Calculated properties

Ge_Al in α-sodium hexafluoroaluminate (1 in 4) was studied in DFT-PBEsol (remark: doubtful: two programs disagree under PBEsol), where its substitution energy equals 6.36 eV.

AlKS2 [C2/c, no. 15] was studied in DFT-PBEsol, where its energy of formation equals -1.29 eV/atom.

A (110) slab of AlNiLaMg (about 8 Å thick (on the ordered crystal's own axes)) was studied in DFT-r2SCAN, where its work function equals 4.05 eV.

Within SevenNet-0 (machine-learned potential), Ni3Pt3Co(010) surface [Imm2, no. 44] (9.0 Å film) is found to have a surface energy of 1.78 J/m2.